First-principles data

HSE06 ΔSCF on r²SCAN geometries run on CuAu-type In₀.₅Ga₀.₅As, (Si_In–Hᵢ) defect complex, In and Ga in alternate (001) planes (the real alloy is mostly random), charge 0, atom: As with 1 Si at 2.39 Å, 2 Ga at 2.51 to 2.52 Å and 1 In at 2.65 Å, 2.4 Å from the defect (remark: such values missed their lab check; one k-point can split like atoms by about 0.3 eV) finished: EB(As 3d) − EB(As 3d, perfect crystal) = 0.26 eV
HSE06 ΔSCF run on Al₂O₃ on the As-terminated (001) face of In₀.₅Ga₀.₅As, As atom (bonded to 3 As at 2.47 to 2.49 Å; 0.1 Å from the defect's centre; 8.4 Å into the In0.5Ga0.5As from the interface) at a Ga vacancy (charge +1; 8.4 Å into the In0.5Ga0.5As from the interface) in a stack (remark: atoms' shifts narrowly missed their lab check; one small model of the interface; the alloy is an ordered stand-in; atoms move off their sites) finished: As 3d XPS chemical shift relative to the average binding energy inside defect-free In₀.₅Ga₀.₅As = 1.42 eV
HSE06 ΔSCF on r²SCAN geometries run on ZB GaAs, (Cu_Ga–Liᵢ) defect complex, charge -1, atom: As with 1 Cu at 2.42 Å, 3 Ga at 2.43 to 2.46 Å and 1 Li at 2.69 Å, 2.4 Å from the defect (remark: such values missed their lab check; one k-point can split like atoms by about 0.3 eV) finished: EB(As 3d) − EB(As 3d, perfect crystal) = -0.57 eV
r²SCAN ΔSCF run on c-BAs, (C_As–Si_B) defect complex, charge 0, atom: As with 3 B at 2.05 to 2.08 Å and 1 Si at 2.33 Å, 2.3 Å from the defect (remark: such values missed their lab check; one k-point can split like atoms by about 0.3 eV) finished: EB(As 3d) − EB(As 3d, perfect crystal) = 0.13 eV, initial-state component of the arsenic 3d XPS chemical shift, referenced to the defect-free host = 0.16 eV, final-state contribution to the As 3d core-level shift relative to the perfect crystal = -0.03 eV
r²SCAN ΔSCF on HSE06 geometries run on Al₂O₃ on the As-terminated (001) face of GaAs, As atom (bonded to 1 As at 2.51 Å and 2 Ga at 2.52 to 2.56 Å; 0.0 Å from the defect's centre; 0.8 Å into the GaAs from the interface) at an As dangling bond (backed by two Ga) (charge +1; 0.8 Å into the GaAs from the interface) in a stack (remark: atoms' shifts narrowly missed their lab check; one small model of the interface) finished: As 3d XPS chemical shift relative to the average binding energy inside defect-free GaAs = 0.51 eV
r²SCAN ΔSCF run on B3 AlAs, (Si_Al–Vac_Al) defect complex, charge -2, atom: As with 3 Al at 2.40 to 2.41 Å, 2.2 Å from the defect (remark: such values missed their lab check; one k-point can split like atoms by about 0.3 eV; less sure, as charge may have moved towards the hole) finished: EB(As 3d) − EB(As 3d, perfect crystal) = -1.51 eV, final-state contribution to the As 3d core-level shift relative to the perfect crystal = -0.06 eV
HSE06 ΔSCF on r²SCAN geometries run on Ge-I, (As_Ge–In_Ge) defect complex, at the measured lattice, charge 0, atom: As with 3 Ge at 2.46 Å and 1 In at 2.62 Å, part of the defect (remark: such values missed their lab check; one k-point can split like atoms by about 0.3 eV) finished: As 3d core-level binding energy shift relative to substitutional As on the Ge site in charge state +1 = -0.57 eV
PBEsol ΔSCF on r²SCAN geometries run on wurtzite GaN in P6₃mc, (As_N–Liᵢ) defect complex, charge +1, atom: As with 4 Ga at 2.26 to 2.28 Å and 1 Li at 2.56 Å, part of the defect (remark: such values missed their lab check) finished: As 3d core-level binding energy shift relative to substitutional As on the Ga site in charge state +2 = -4.21 eV